First-principles data

Ru Σ7 (0001) twist GB (hcp) with Ag, Ru-site substitution at the loosest site, GB area per solute 1.33 nm²; DFT-r2SCAN (remark: this method missed its lab check); segregation energy from a substitutional site in bulk Ru (negative if bound): -0.76 eV
interfacial Cr in the Ru(0001)/β-Si3N4(0001) coincidence-lattice supercell, one impurity atom per 1.58 nm², near-coincidence match of 25:3 surface cells, in-plane rotation 30°, misfit accommodated by straining Si3N4 2.6% and 2.6%; RPBE (remark: not checked against measurements; an idealized interface, with no sites tried inside the Si3N4); segregation energy from a substitutional site in bulk Ru (negative if bound) (most stable site): -0.34 eV